Computed values

DFT-r2SCAN gives RhZn3 (space group Pm-3m) an average partial charge on rhodium by Bader partitioning of -0.67 e and an average partial charge on zinc by Bader partitioning of 0.22 e.
DFT-r2SCAN gives Mg2AgGa3 (space group Fmmm) an ε″ (interband, 0.5 eV) of 71, an ε″ (interband, 0.75 eV) of 38, an ε″ (interband, 1 eV) of 26, an ε″ (interband, 1.25 eV) of 21, an ε″ (interband, 1.5 eV) of 24 and an ε″ (interband, 2 eV) of 35.
DFT-r2SCAN gives YCo4Sn12 (space group Im-3) a Sn 5p electron count per atom (filled states) of 2.5 and a mean energy of the filled tin 5p states measured from the Fermi level of -2.97 eV.
DFT-r2SCAN predicts that CsV2TeO8 (space group P-3) has a DOS at the Fermi level (SOC included) of 0.34 per eV per atom.
r²SCAN+rVV10 shifted to the HSE06 gap predicts that Ba2PaScAs4 (space group P2/m) has a computed onset–gap separation (E_onset − E_gap) of 0.26 eV, a direct absorption onset at α = 10 μm⁻¹ of 1.31 eV, an optical absorption coefficient for vertical transitions at a wavelength of 589 nm of 37 per μm and a limiting efficiency of a 0.5-micrometre-thick solar cell based on the direct absorption spectrum of 9.0 %.
DFT-HSE06 gives NiMn2Se4 (space group C2/m) a computed VBM–CBM gap of 0.00 eV.
DFT-r2SCAN gives MnRh4Zn5 (space group C2/m) a largest local spin moment inside an integration sphere of 3.85 Bohr magnetons.
DFT-r2SCAN predicts that HfAu4 (space group I4/m) has an ε″ (interband, 0.5 eV) of 25, an ε″ (interband, 0.75 eV) of 22, an ε″ (interband, 1 eV) of 21, an ε″ (interband, 1.25 eV) of 28, an ε″ (interband, 1.5 eV) of 38 and an ε″ (interband, 2 eV) of 26.
DFT-r2SCAN predicts that Y2Rh2ZnAl (space group Ibam) has an unsigned quadrupole coupling constant (QCC) of Zn of 5.79 MHz, a highest zero-field quadrupole resonance frequency of the Zn nuclei of 1.53 MHz, an EFG V_zz (Al) of -1.27 ×10²¹ V/m², an Al-site field-gradient asymmetry parameter of 0.77, an unsigned quadrupole coupling constant (QCC) of Al of 4.52 MHz and a highest zero-field quadrupole resonance frequency of the Al nuclei of 1.24 MHz.
DFT-r2SCAN predicts that SrEu2NpO6 (space group C2/m) has a formation enthalpy of -3.25 eV per atom.
DFT-r2SCAN gives LaCoSn3 (space group I4mm) an unsigned quadrupole coupling constant (QCC) of Co of 30.2 MHz and a highest zero-field quadrupole resonance frequency of the Co nuclei of 6.46 MHz.
DFT-r2SCAN gives ScMgGe2 (space group P4/mmm) an average partial charge on scandium by Bader partitioning of 1.44 e, an average partial charge on magnesium by Bader partitioning of 1.53 e and an average partial charge on germanium by Bader partitioning of -1.48 e.
DFT-r2SCAN gives Tl2FePd3S6 (space group P-3m1) a m_e* (∥ ab) of 1.4 m_0 and a c-axis electron effective mass of 1.3 m_0.
DFT-r2SCAN gives CoGeOSe (space group Pca2_1) a DOS effective mass m_d* of the conduction band of 4.2 m_0, a N_c at room temperature of 2.2e+20 per cm³, an energy offset of the next same-spin conduction band of 0.09 eV, an effective hole mass of 2.2 m_0, a DOS effective mass m*_DOS (holes) of 3.3 m_0 and an effective DOS N_v (T = 300 K) of 1.5e+20 per cm³.
DFT-r2SCAN predicts that Ca2Zn2GeSi (space group P-6m2) has a PDOS(E_F) of calcium 3d orbitals per eV per atom of Ca of 0.18, a PDOS(E_F) of zinc 3d orbitals per eV per atom of Zn of 0.002, a PDOS(E_F) of germanium 4s orbitals per eV per atom of Ge of 0.001, a PDOS(E_F) of germanium 4p orbitals per eV per atom of Ge of 0.063 and a PDOS(E_F) of silicon 3p orbitals per eV per atom of Si of 0.051.
r²SCAN+rVV10 predicts that Hg2As3Cl (space group C2/c) has an effective mass of electrons at an angle of 9° to [101] of 0.29 m_0, an electron m* (∥ b) of 0.41 m_0 and an effective mass of electrons at an angle of 11° to [10−1] of 0.86 m_0.
r²SCAN+rVV10 predicts that Na3Tl2NbSe6 (space group C2/m) has a free-carrier plasma energy without interband screening of 1.89 eV, a lowest unscreened intraband plasma energy over electric-field directions of 0.27 eV, a position of the lowest plasmon resonance of 15.01 eV, a total solar absorptance of an opaque surface of 62 %, a visible light transmittance of a 10 nm film of 56 % and a hyperbolic window width of 0.43 eV.
DFT-HSE06 gives TlAgScBr6 (space group C2) a computed smallest valence-to-conduction band separation at the same k-point of 0.79 eV and a computed band gap including spin-orbit coupling of 0.67 eV.
r²SCAN shifted to the HSE06 gap predicts that NaLi2NpO4 (space group Cm) has a direct absorption onset at α = 1 μm⁻¹ of 3.61 eV, a computed onset–gap separation (E_onset − E_gap) of 0.48 eV, a direct absorption onset at α = 10 μm⁻¹ of 5.26 eV, an optical absorption coefficient for vertical transitions at a wavelength of 589 nm of 0.00 per μm and a limiting efficiency of a 0.5-micrometre-thick solar cell based on the direct absorption spectrum of 0.8 %.
DFT-r2SCAN gives CoGa2S4 (space group I-42m) a formation enthalpy of -0.74 eV per atom.
DFT-r2SCAN gives Zr6CuP2 (space group P-62m) a PDOS(E_F) of zirconium 4d orbitals per eV per atom of Zr of 1.06, a PDOS(E_F) of copper 3d orbitals per eV per atom of Cu of 0.30 and a PDOS(E_F) of phosphorus 3p orbitals per eV per atom of P of 0.17.
DFT-r2SCAN predicts that AgIn4SnS8 (space group R3m) has a DOS at the Fermi level (SOC included) of 0.19 per eV per atom.
r²SCAN+U gives SrMnO4 (space group P2_1/c) a Mn 3d electron count per atom (filled states) of 4.8, a normalized first moment of the occupied Mn 3d projected density of states about the VBM of -5.23 eV, an O 2p electron count per atom (filled states) of 4.8 and a normalized first moment of the occupied O 2p projected density of states about the VBM of -3.40 eV.
r²SCAN+rVV10 predicts that C18H17NO (space group P-1) has an effective mass of holes at 8° to the c-axis of 5.5 m_0, a valence-band hole effective mass at an angle of 9° to the reciprocal axis a* of 11 m_0 and a hole effective mass m_h* at 3° from the b* axis of 31 m_0.
DFT-r2SCAN predicts that Ti4Zn2In5 (space group P2/m) has a plasma frequency of 1.83 eV, a root-mean-square Fermi velocity of 2.84 ×10⁵ m/s, a resistivity–mean free path product (ρλ) of 45.7 ×10⁻¹⁶ Ω m², a plasma frequency along the direction where it is lowest of 1.38 eV, a maximum plasma frequency of 2.38 eV and a ρ_0λ along the best axis of 30.2 ×10⁻¹⁶ Ω m².
DFT-r2SCAN gives PuTc2Ge2C (space group P4/mmm) an EFG V_zz (Tc) of -9.57 ×10²¹ V/m², a Tc-site field-gradient asymmetry parameter of 0.49, an unsigned quadrupole coupling constant (QCC) of Tc of 29.9 MHz, a highest zero-field quadrupole resonance frequency of the Tc nuclei of 4.88 MHz, an EFG V_zz (Ge) of 4.98 ×10²¹ V/m² and a Ge-site field-gradient asymmetry parameter of 0.00.
r²SCAN+U gives Rb2NaWF6 (space group Fm-3m) a mean atomic spin moment of tungsten including its induced spin density of 3 Bohr magnetons.
r²SCAN+rVV10 predicts that NaInPaCl6 (space group P-31c) has a site-projected magnetic moment of Pa of 0.93 Bohr magnetons.
DFT-r2SCAN gives the 99Ru Mössbauer spectrum of Sc3Ru2PdIn3 (space group P-62m) a Ru isomer shift relative to Ru metal of -0.22 mm/s, a Ru quadrupole interaction eQV_zz of 0.45 mm/s, an EFG V_zz (Ru) of 5.76 ×10²¹ V/m² and a Ru-site field-gradient asymmetry parameter of 0.00.
DFT-r2SCAN predicts that Pd4CuAs2 (space group P4/mmm) has an EFG V_zz (Cu) of -1.41 ×10²¹ V/m², a Cu-site field-gradient asymmetry parameter of 0.00, an unsigned quadrupole coupling constant (QCC) of Cu of 7.52 MHz and a highest zero-field quadrupole resonance frequency of the Cu nuclei of 3.76 MHz.
DFT-r2SCAN gives Ca3Ga3Sn2O12 (space group Ia-3d) a net spin magnetic moment including spin–orbit interaction of 1.00 μB per formula unit.
r²SCAN+rVV10 gives ZnInAlTe2Se2 (space group P1) an effective mass of electrons at an angle of 10° to [1−11] of 0.22 m_0, an electron m* at 8° relative to the a axis of 0.26 m_0 and an effective mass of electrons at an angle of 19° to [011] of 0.37 m_0.